DFT results

| Compound | Space group | Case | Theory | Remark | Magnetic moment [μB per atom] | experiment |
|---|---|---|---|---|---|---|
| TiOHCl | Pmm2, orthorhombic | +0.8% equibiaxial strain in (001) | DFT (PBEsol) | - | 0.29 | - |
| MnTe | Fm-3m, cubic | - | DFT (LDA) | - | 1.98 | - |
| Na2VF6 | P-31m, trigonal | - | DFT (r2SCAN) | - | 0.11 | - |
| SrCaMn2Bi4 | P4mm | +1.2% uniaxial strain along [100] | DFT (PBE) | not the ground state | 0.99 | - |
| Li2MnSiO4 | Fmm2, orthorhombic | +1% equibiaxial strain in (100) | PBE0 | - | 0.00 | - |
| CoAl | P3m1, trigonal | - | DFT (LDA) | - | 0.52 | - |
| β-FeB | Pnma | +1.2% biaxial strain in the (100) plane | DFT (PBE) | - | 0.57 | unstrained FeB (FeB type, Pnma): saturation moment per atom = 0.56 μB (bulk magnetic measurements) |
| La2YTiO6 | P3m1, trigonal | - | DFT (PBE) | - | 0.10 | - |
| FeCO3 | R-3c | at 5 GPa | DFT (LDA) | - | 0.80 | - |
| VSnSe4 | - | sheet | DFT (r2SCAN) | doubtful | 0.16 | - |
| MnS | R-3m, rhombohedral | (0001) biaxial strain, ε∥ = +3.6%, ε⊥ = 0 | DFT (LDA) | - | 0.00 | - |
| MnNbSn2 | P21 | - | AM05 | - | 0.68 | - |
| Cr2O2Se | I41md, tetragonal | under 4.5 GPa pressure | DFT (LDA) | - | 0.97 | - |
| ErS | Fm-3m, cubic | ε_[001] = +2.4%, uniaxial | WC | not the ground state | 1.10 | - |
| Bi2CoFeO6 | R3, rhombohedral | - | DFT (PBEsol) | - | 0.50 | - |
| B2 NiMn | Pm-3m | - | DFT (PBEsol) | - | 0.00 | - |
| CaCr4O8 | R-3m, rhombohedral | keeping the CaV4O8 lattice | DFT (PBEsol) | - | 0.77 | - |
| Cr2AuPb2 | I41/amd, tetragonal | - | DFT (PBE) | - | 0.00 | - |
| AgSnFe2F9 | C2/c, monoclinic | - | PBE+U | - | 0.00 | - |
| NbVO4 | P-6m2, hexagonal | - | TPSS | - | 0.03 | - |
| RuPtMn2 | F-43m, cubic | keeping the FePtMn2 lattice | WC | doubtful | 1.09 | - |
| LiVSe2 | R-3m, rhombohedral | - | DFT (r2SCAN) | - | 0.50 | - |
| Cr3NiAs4 | P-3m1, trigonal | - | DFT (PBEsol) | - | 0.77 | - |
| MgCoO2 | Pmn21, orthorhombic | - | DFT (PBEsol) | not the ground state | 0.75 | - |